First-principles data

At the HSE06 level, substitutional Ag on the Si site in 3C-silicon carbide (net spin moment: 2 μB for charge +1, 3 μB for charge 0) (remark: such values missed their lab check) shows a ΔE_rel at q = +1, initial geometry q = 0 of 0.19 eV, a Huang–Rhys factor S for relaxation in charge state +1 from the geometry of charge state 0 of 2.8, an effective phonon energy ħΩ in charge state +1, along the +1/0 configuration coordinate of 54 meV, a ΔE_rel at q = 0, initial geometry q = +1 of 0.20 eV, a Huang–Rhys factor S for relaxation in charge state 0 from the geometry of charge state +1 of 2.8 and an effective phonon energy ħΩ in charge state 0, along the +1/0 configuration coordinate of 57 meV.
According to HISS, substitutional C on the Si site in β-silicon nitride (net spin moment: 0 μB for charge -2, 1 μB for charge -3) (remark: one charge is never the lowest (negative U); from an extrapolated curve; such values missed their lab check) has a ΔE_rel at q = -3, initial geometry q = -2 of 3.48 eV.
According to DD-r²SCAN, Y on Al's site in wurtzite AlN [P63mc] (net spin 1 μB at charge +1 and 0 μB at charge 0) (remark: such values missed their lab check) has a ΔE_rel at q = +1, initial geometry q = 0 of 0.77 eV, a Huang–Rhys factor S for relaxation in charge state +1 from the geometry of charge state 0 of 16, an effective phonon energy ħΩ in charge state +1, along the +1/0 configuration coordinate of 41 meV, a ΔE_rel at q = 0, initial geometry q = +1 of 0.87 eV, a Huang–Rhys factor S for relaxation in charge state 0 from the geometry of charge state +1 of 17 and an effective phonon energy ħΩ in charge state 0, along the +1/0 configuration coordinate of 44 meV.
According to HISS, S on N's site next to Sn on Ga's site in wurtzite GaN [P63mc] (net spin 0 μB at charge +2 and 1 μB at charge +1, in a metastable form at charge +2) (remark: the pair isn't bound at some charges; such values missed their lab check) has a ΔE_rel at q = +2, initial geometry q = +1 of 1.03 eV, a Huang–Rhys factor S for relaxation in charge state +2 from the geometry of charge state +1 of 36, an effective phonon energy ħΩ in charge state +2, along the +2/+1 configuration coordinate of 26 meV, an effective phonon energy ħΩ in charge state +1, along the +2/+1 configuration coordinate of 27 meV and an emission FWHM at 0 K for hole capture in charge state +1 of 0.44 eV.